First-principles data

crystal & symmetry & method & result \\
\hline
InGaAsN & P3m1, no. 156 & GGA-PBE & theoretical E$_{g}$ 0.00 eV \\
In3SbSeTe5 & Cm & GGA-PBEsol & cell volume per atom 29.6 A^3/atom \\